transition-state theory on optB88-vdW//r2SCAN+rVV10 run on a-SiO2 (4.1 OH/nm²), (1,3-cyclohexadiene)(p-cymene)ruthenium adsorbed on a full inhibitor layer of acetic acid (bound by AcOH + OH* → C2H3O2* + H2O; 3.4 per nm²), 1.45 nm² periodic slab, gas held at 10 Pa (remark: not checked against measurements; one patch of a glass that a learned potential made; the slab has a lower form; with estimated vibrations) finished: log10 of the equilibrium fractional coverage by the intact molecule, ignoring reactions (250 °C) = -4.7
transition-state theory on r2SCAN+rVV10 run on a-Al2O3 (7.2 OH/nm²), MoO2Cl2 adsorbed on a full inhibitor layer of acetylacetone (enol) (bound by Hacac + OH* → C5H7O2* + H2O; 3.6 per nm²), less one molecule per cell,, 1.11 nm² periodic slab, gas held at 10 Pa (remark: not checked against measurements; it binds more strongly between the inhibitors; one patch of a glass that a learned potential made; rates may be too high at low temperature; the slab has a lower form; with estimated vibrations) finished: log10 of the equilibrium fractional coverage by the intact molecule, ignoring reactions (400 °C) = -10.4
transition-state theory on optB88-vdW//r2SCAN+rVV10 run on clean W(110), isopropoxodimethylaluminium adsorbed on a full inhibitor layer of (dimethylamino)trimethylsilane (bound by SiMe3(NMe2) → SiC5H14N* + ½ H2; 2.0 per nm²), 1.48 nm² periodic slab, gas held at 10 Pa (remark: not checked against measurements; with estimated vibrations) finished: log10 of the equilibrium fractional coverage by the intact molecule, ignoring reactions (250 °C) = -7.8
transition-state theory on ωB97M-V//r2SCAN+rVV10 run on a-Si3N4 with an areal density of 4.3 per nm² for NH2 and 4.3 per nm² for NH, bis(ethylcyclopentadienyl)ruthenium adsorbed on a full inhibitor layer of butanoic acid (bound by nPrCOOH + NH2* → C4H7O2* + NH3; 4.3 per nm²), less one molecule per cell,, 1.16 nm² periodic slab, gas held at 10 Pa (remark: not checked against measurements; one patch of a glass that a learned potential made; the slab has a lower form; with estimated vibrations) finished: log10 of the equilibrium fractional coverage by the intact molecule, ignoring reactions (250 °C) = -6.3
transition-state theory on rev-vdW-DF2//r2SCAN+rVV10 run on clean Ru(0001), bis(cyclopentadienyl)ruthenium adsorbed on a full inhibitor layer of aniline (bound by aniline → C6H6N* + ½ H2; 1.9 per nm²), less one molecule per cell,, 1.57 nm² periodic slab, gas held at 10 Pa (remark: not checked against measurements; with estimated vibrations) finished: log10 of the equilibrium fractional coverage by the intact molecule, ignoring reactions (250 °C) = 0.0
transition-state theory on optB88-vdW//r2SCAN+rVV10 run on pristine TiN(100), tricarbonyl(1,3-cyclohexadiene)ruthenium adsorbed on a full inhibitor layer of bis(dimethylamino)dimethylsilane (bound by SiMe2(NMe2)2 → SiC4H12N* + C2H6N*; 1.1 per nm²), less one molecule per cell,, 1.78 nm² periodic slab, gas held at 10 Pa (remark: not checked against measurements; with estimated vibrations) finished: log10 of the equilibrium fractional coverage by the intact molecule, ignoring reactions (250 °C) = -4.3